First-principles data

| Compound | Symmetry | System | Functional | Atomic volume [Å³ per atom] |
|---|---|---|---|---|
| hexagonal Ti₃Co₃Ge₂Si | #174 | at 12 gigapascals | optB88-vdW | 13 |
| In2GaAlAs4 | Pmm2 | - | DFT (LDA) | 25 |